{"compound": "organosilicate glass (SiCOH) with CH2 as a quarter of its bridges (modelled as Si32C16O48H32)", "system": "reaction Si-C + H2 → Si-H + H-C of one molecule with one Si-C bond, at one 1.87 Å bond picked as typical, with the attacked Si bonded to 1 O and 3 C, and the leaving C to 2 H and 2 Si at angles of 109°, 110° and 116° to the bond", "method": "rev-vdW-DF2 on r2SCAN+rVV10 geometries", "remark": "not checked against measurements; the glass is a bond-switching model", "energy of the molecule beside the bond before it reacts (relative to the free gas and the empty glass) [eV]": -0.08}
{"compound": "gaseous PtF3", "system": "name: platinum trifluoride", "method": "r2SCAN-D4//ωB97X-D3(BJ)", "remark": "not checked against measurements", "vertical ionization energy [eV]": 11.36, "vertical electron affinity [eV]": 3.14, "adiabatic electron affinity [eV]": 3.45, "anion vertical detachment energy [eV]": 3.73}
{"compound": "wurtzite GaN with Lu on 41.7% of the cation sites", "system": "stress-free, one quasi-random Ga28Lu20N48 cell, single domain", "method": "GGA-PBEsol", "remark": "not checked against measurements", "piezoelectric constant e33 [C/m²]": 1.82, "piezoelectric constant e31 [C/m²]": -0.55, "piezoelectric constant e15 [C/m²]": -0.26, "piezoelectric constant e31,f of a clamped film [C/m²]": -1.69}
{"compound": "niobium boride (Nb2B3)", "space_group": "#63", "system": "(111) surface orientation, [10-1] transport direction, no grain boundaries, purely diffuse surface scattering", "method": "r2SCAN + a Boltzmann size-effect model", "remark": "not checked against measurements; its bulk resistivity comes from a calculation that missed its lab check", "thin-film resistivity at 295 K (5 nm thick) [μΩ cm]": 17.9, "thin-film resistivity at 295 K (10 nm thick) [μΩ cm]": 14.2, "thin-film resistivity at 295 K (20 nm thick) [μΩ cm]": 12.2}
{"compound": "clean MgO(100) slab", "system": "Cl atom (bonded to Mg of the surface; accepting an H bond from O) of reacted HCl (split into Cl (on Mg) and H (on O)), θ = 0.71 nm⁻²", "method": "HSE06 ΔSCF on r2SCAN+rVV10 geometries", "remark": "not checked against measurements; other products may be lower", "core-level Cl 2p3/2 binding-energy shift (relative to Cl bonded to H in gaseous HCl) [eV]": -5.43}
{"compound": "diamond cubic Si", "space_group": "#227", "system": "O_{i}-S_{Si} pair, charge +1, spin 1/2, about C1 symmetry, nucleus: Si with 3 Si at 2.31 to 2.32 Å, with the most spin", "method": "DD-PBE0 on HSE06 geometries", "net spin on the atom (in its Voronoi cell) [electrons]": 0.406}
{"compound": "gas-phase dissociative attachment (e + Zr(SiH3)4 → SiH3 + Zr(SiH3)3⁻)", "method": "PBE0-D3(BJ)//ωB97X-D3(BJ)", "remark": "not checked against measurements", "thermochemical threshold energy at 0 K [eV]": 0.23}
{"compound": "free pair of neutral nickel and indium atoms", "system": "lowest-energy electronic solution found, head-on encounter, energy as ECM", "method": "scalar-relativistic r2SCAN", "remark": "not checked against measurements", "distance of closest approach (at 1000 eV) [Å]": 0.616, "distance of closest approach (at 3000 eV) [Å]": 0.4451}
{"compound": "an isolated pair of neutral Mg and V atoms", "system": "lowest electronic state found, head-on collision, by centre-of-mass energy", "method": "scalar-relativistic r2SCAN", "remark": "not checked against measurements", "distance of closest approach (at 300 eV) [Å]": 0.630, "distance of closest approach (at 1000 eV) [Å]": 0.4207, "distance of closest approach (at 3000 eV) [Å]": 0.2681}
{"compound": "dissociative electron attachment to gas-phase RhCl2(OH) yielding RhCl(OH)⁻ + Cl", "method": "r2SCAN-D4//ωB97X-D3(BJ)", "remark": "not checked against measurements; a ground state's spin is unsure", "thermochemical threshold energy at 0 K [eV]": 0.17}
{"compound": "Ru(0001) (clean surface)", "system": "reaction AlCl3 → AlCl2* + Cl* at a full inhibitor layer of aniline (bound by aniline → C6H6N* + ½ H2; 1.9 per nm²), less one molecule per cell,, at a gas pressure of 10 Pa, in a 1.57 nm² simulation cell", "method": "transition-state theory on optB88-vdW//r2SCAN+rVV10", "remark": "not checked against measurements; with estimated vibrations", "log10 of the rate constant of the reaction from the adsorbed state in s⁻¹ (250 °C)": 12.1}
{"compound": "Pca2₁ ZrO2 with 9.38% Mn on cation sites, compensated by vacancies on 4.69% of O sites", "system": "σ = 0, Zr29Mn3O61 SQS (one configuration), monodomain, direction 1 = longest axis, direction 3 = +P defined from the fluorite structure", "method": "r²SCAN", "remark": "not checked against measurements; a more distorted form of the stress-free polar phase is lower", "piezoelectric constant e33 [C/m²]": -0.57, "piezoelectric constant e31 [C/m²]": -0.52, "piezoelectric constant e32 [C/m²]": -1.07, "piezoelectric constant e15 [C/m²]": 0.12, "piezoelectric constant e24 [C/m²]": 0.80}
{"compound": "amorphous InGaZnO4 (cooled at 270 K/ps)", "system": "O atom (bonded to 1 In, 2 Ga and 1 Zn; 3.44 Å from the defect) at an O vacancy (charge +2; the missing O was bonded to 2 In and 2 Zn; nearest metals Zn at 1.6 Å, Zn at 1.9 Å, In at 2.5 Å, In at 2.6 Å and Ga at 3.0 Å)", "method": "HSE06 on r2SCAN geometries", "remark": "such values missed their lab check; a learned potential made the glass; includes a lasting rearrangement of the glass", "quadrupole coupling C_Q of ¹⁷O [MHz]": 2.74}
{"compound": "β-Ga2O3:Ta (C2/m) with [Ta] = 3.2×10²¹ cm⁻³ (8.33% of the Ga sites)", "system": "uncharged dopants in a regular array, each next to 6 oxygen atoms, r2SCAN lattice as before doping, SOC ignored", "method": "HSE06 on r2SCAN geometries", "remark": "this method missed its lab check; dopant states pin the Fermi level, so the carrier count is an estimate", "Fermi level above the valence band edge [eV]": 5.770, "rise of the absorption edge [eV]": 1.637, "optical effective mass of the electrons [m_e]": 0.502, "unscreened plasma energy [eV]": 2.36}
{"compound": "gas-phase reaction Sc(acac)3 → Sc(acac)2(CH3) + CH3C(O)CHCO", "system": "acac: acetylacetonate", "method": "ωB97M(2)//ωB97M-V", "remark": "the same calculation in ωB97M-V missed its lab check on main-group barriers; the saddle lies below the separated products; a bond opens before this saddle, over an unknown barrier", "activation enthalpy at 298 K (one step) [kJ/mol]": 307.0}
{"compound": "non-crystalline In–Ga–Zn oxide with [In]:[Ga]:[Zn] = 1:1:2", "system": "Ga atom (bonded to 4 O; 3.97 Å from the defect) at an O vacancy (charge 0; the missing O was bonded to 2 Ga and 1 Zn; nearest metals Ga at 1.5 Å, Ga at 1.8 Å, Ga at 3.2 Å, Zn at 3.3 Å and Zn at 3.4 Å)", "method": "HSE06 on r2SCAN geometries", "remark": "such values missed their lab check; a learned potential made the glass; includes a lasting rearrangement of the glass", "quadrupole coupling C_Q of ⁷¹Ga [MHz]": -26.4}
{"compound": "H-precovered Si0.75Ge0.25(001)-(2×1), reaction site excepted, under −1.0% epitaxial strain to match Si", "system": "reaction SiHCl3(g) → SiHCl2* + Cl* (dissociative adsorption) at the two atoms of one dimer (bare Ge and bare Ge), 2.36 nm² simulation cell", "method": "r2SCAN+rVV10", "remark": "one random arrangement of the alloy", "length of the new Si-Ge bond in the product [Å]": 2.37, "length of the new Cl-Ge bond in the product [Å]": 2.19}
{"compound": "free pair of neutral hydrogen and gallium atoms", "system": "lowest-energy electronic solution found, vs. two non-interacting atoms", "method": "scalar-relativistic MP2", "remark": "not checked against measurements", "interaction energy (1.2 Å apart) [eV]": -0.774, "interaction energy (1.3 Å apart) [eV]": -1.776}
{"compound": "reaction Mo(CH2CHCH2)Cp(CO)2* → MoCp(CO)2* + CH2CHCH2* on Mo(110) precovered with 1.1 (Cp) per nm²", "system": "periodic surface cell of 1.75 square nanometres", "method": "RPBE//rev-vdW-DF2", "remark": "the saddle has no imaginary mode on a rigid slab", "energy of the transition state relative to the gas-phase reactant [eV]": -2.13}
{"compound": "a shorted capacitor of tetragonal (P4mm) PbTiO3 (001) between SrO-ended SrRuO3(001) electrodes", "system": "17 cation planes thick, ending in TiO2, cubic perovskite SrRuO3 strained to fit the film, abrupt single-domain model, with Sn in place of all the outermost cations at its top interface, polarized toward the top interface", "method": "RPBE on r2SCAN+rVV10 geometries", "remark": "not checked against measurements; sensitive to spin; a band edge is near the Fermi level in r2SCAN+rVV10, so carriers may spill into the film", "out-of-plane electric field in the film (negative if it opposes the polarization) [MV/cm]": -3.7}
{"compound": "4H-SiC(000-1) passivated with hydrogen except at the sites involved", "system": "reaction CH3* + H* → CH2* + H2(g) (elimination from an adsorbed fragment; the group's H leaves with the other site's H) at two neighbouring top atoms (C-CH3 and C-H), computational cell spanning 0.98 nm^2", "method": "transition-state theory on rev-vdW-DF2//r2SCAN+rVV10", "remark": "not checked against measurements", "log10 of the rate constant of crossing the barrier in s⁻¹ (1100 °C)": 1.5, "log10 of the rate constant of crossing the barrier in s⁻¹ (1350 °C)": 3.7, "log10 of the rate constant of crossing the barrier in s⁻¹ (1600 °C)": 5.3}
{"compound": "m-ZrO2 (P21/c) with Ce on 6.25% of cation sites, arranged so the dopants fill neighbouring cation planes in turn, the planes normal to the polar phase's b axis", "system": "σ = 0, Zr30Ce2O64 supercell", "method": "r²SCAN", "remark": "not checked against measurements", "mean optical permittivity": 4.97}
{"compound": "single Pd-for-Ni substitution 0.5 Å under the mixed Ni–Si termination of NiSi(111)", "system": "axes chosen so that b < a < c", "method": "rev-vdW-DF2", "remark": "this method missed its lab check on pure metals", "substitution energy (Pd taken from solid Pd, Ni returned to ferromagnetic solid Ni) [eV]": -0.17, "segregation energy (from the like site 4.0 Å deep, negative if this site is favored) [eV]": -0.39}
{"compound": "free pair of neutral krypton and cadmium atoms", "system": "lowest-energy electronic solution found, vs. two non-interacting atoms", "method": "scalar-relativistic Hartree-Fock", "remark": "not checked against measurements", "interaction energy (0.3 Å apart) [eV]": 10359.1, "interaction energy (0.35 Å apart) [eV]": 7034.7, "interaction energy (0.4 Å apart) [eV]": 4995.3, "interaction energy (0.45 Å apart) [eV]": 3514.0, "interaction energy (0.5 Å apart) [eV]": 2535.8, "interaction energy (0.6 Å apart) [eV]": 1436.6}
{"compound": "ferroelectric orthorhombic ZrO2", "system": "Ru_{Zr}", "method": "r²SCAN", "remark": "the spin is unsure", "unpaired electrons (charge +4)": 0.0, "unpaired electrons (charge +3)": 1, "unpaired electrons (charge +2)": 2, "unpaired electrons (charge +1)": 3, "unpaired electrons (charge 0)": 2, "unpaired electrons (charge -1)": 1}
{"compound": "Pt8In2As", "space_group": "P4/mmm", "system": "r2SCAN structure", "method": "PBEsol + Boltzmann transport with a constant relaxation time", "remark": "the same calculation in r2SCAN missed its lab check on Hall coefficients for a constant mean free path", "ordinary weak-field Hall coefficient at 295 K (negative if electron-like) (field along a) [×10⁻¹⁰ m³/C]": 5.59, "ordinary weak-field Hall coefficient at 295 K (negative if electron-like) (field along c) [×10⁻¹⁰ m³/C]": 10.1, "ordinary weak-field Hall coefficient at 295 K (negative if electron-like) (averaged over directions) [×10⁻¹⁰ m³/C]": 7.10}
{"compound": "one Li atom on a suspended 1H-MoS2 monolayer having a single upper-face S vacancy, with 4% biaxial tensile strain", "system": "binding site reached from above the sheet", "method": "r2SCAN+rVV10", "remark": "this method missed its lab check", "height above the sheet's mid-plane [Å]": 2.38}
{"compound": "wurtzite ZnO", "system": "Mn_{i}, atoms exchanged with reservoirs of the pure elements", "method": "rev-vdW-DF2 with HSE06 band edges", "remark": "a lower state may be missing; not checked against measurements", "formation energy with Fermi level in mid gap [eV]": 0.95, "most stable charge with Fermi level in mid gap [e]": 2}
{"compound": "V_O–2F complex near the interface of a-Al2O3 on a-InGaZn4O7", "system": "distance from interface 1 into the amorphous InGaZn4O7: 6.4 Å", "method": "r²SCAN", "remark": "one site in one model; a lower structure may be missing; not checked against measurements", "binding energy (positive if bound) relative to 2 separate atoms of interstitial F 7.0 Å into the amorphous InGaZn4O7 (Fermi level at the VBM of amorphous InGaZn4O7) [eV]": 1.36, "binding energy (positive if bound) relative to 2 separate atoms of interstitial F 7.0 Å into the amorphous InGaZn4O7 (Fermi level at mid-gap of amorphous InGaZn4O7) [eV]": 1.36}
{"compound": "free pair of neutral phosphorus and chromium atoms", "system": "lowest-energy electronic solution found, head-on encounter, energy as ECM", "method": "scalar-relativistic MP2", "remark": "not checked against measurements", "distance of closest approach (at 1 eV) [Å]": 1.716, "distance of closest approach (at 3 eV) [Å]": 1.609, "distance of closest approach (at 10 eV) [Å]": 1.391, "distance of closest approach (at 100 eV) [Å]": 0.905, "distance of closest approach (at 300 eV) [Å]": 0.687, "distance of closest approach (at 1000 eV) [Å]": 0.4537}
{"compound": "sapphire (Al2O3)", "system": "V_{O}-Si_{Al} pair, charge 0, spin 1/2, about C1 symmetry, nucleus: Si with 3 O at 1.78 to 1.93 Å, part of the defect and with the most spin", "method": "DD-PBE0 on HSE06 geometries", "remark": "this charge is never the stable one", "net spin on the atom (in its Voronoi cell) [electrons]": 0.251}
{"compound": "gas-phase NH3 activation by RuCl4 through oxidative addition to yield RuH(NH2)Cl4", "method": "ωB97X-D3(BJ)", "N-H distance (reacting bond in the second reactant) [Å]": 1.01, "N-H Mayer bond order (reacting bond in the second reactant)": 1.00, "Hirshfeld charge on the N in the second reactant [e]": -0.33}